intermetallic Mn3Rh4Sn in I4/mmm was studied in r2SCAN, where its largest local moment equals 3.96 Bohr magnetons, its saturation magnetization equals 1.36 T, its Fermi-level spin polarization magnitude equals 45 % and its E(lowest non-FM order) − E(FM) equals 45.8 meV per magnetic atom.
the barium strontium cobalt oxide BaSrCo2O5 in P4/mbm was studied in PBE+U, where its largest local moment equals 2.59 Bohr magnetons, its saturation magnetization equals 0.00 T and its E(lowest non-FM order) − E(FM) equals -294 meV per magnetic atom.
Within r2SCAN, LuTi2Ga4 in I4/mmm is found to have a largest local moment of 0.71 Bohr magnetons, a saturation magnetization of 0.00 T, a Fermi-level spin polarization magnitude of 0.0 % and an E(lowest non-FM order) − E(FM) of -11 meV per magnetic atom.
UAl4 in Imma was studied in r2SCAN, where its largest local moment equals 2.38 Bohr magnetons, its saturation magnetization equals 0.00 T, its Fermi-level spin polarization magnitude equals 0.0 % and its E(lowest non-FM order) − E(FM) equals -89 meV per magnetic atom.